{"compound": "NaAg4S2I", "space_group": "Cm, No. 8", "method": "DFT-HSE06", "calculated bandgap energy [eV]": 1.5}
{"compound": "delafossite LaCuO2", "space_group": "R-3m, No. 166", "method": "DFT-PBE", "theoretical density [g/cm³]": 5.30, "signed distance to the hull of all other phases (positive above) [meV/atom]": -26, "cohesion energy [eV per atom]": 5.81}
{"compound": "NaLuPd6O8", "space_group": "Pm-3, No. 200", "method": "DFT-r2SCAN", "theoretical density [g/cm³]": 8.46, "signed distance to the hull of all other phases (positive above) [meV/atom]": -20, "cohesion energy [eV per atom]": 4.55, "DOS(EF) [per eV per atom]": 0.14}
{"compound": "Mg2BeN2", "space_group": "P2_1/c, No. 14", "method": "DFT-r2SCAN", "E_f [eV per atom]": -0.9}
{"compound": "TbNiGa2", "space_group": "Cmcm", "method": "DFT-PBE", "theoretical density [g/cm³]": 8.43, "signed distance to the hull of all other phases (positive above) [meV/atom]": -32, "DOS(EF) [per eV per atom]": 0.43}
{"compound": "CdPbPo2", "space_group": "P-421m", "method": "r2SCAN+rVV10", "E_f [eV per atom]": -0.2}
{"compound": "NpIr2Ge2", "space_group": "I4/mmm", "method": "DFT-r2SCAN", "E_f [eV per atom]": -0.7}
{"compound": "LiFe2AsO6", "space_group": "R3, No. 146", "method": "r2SCAN+U", "calculated minimum direct band gap [eV]": 2.29}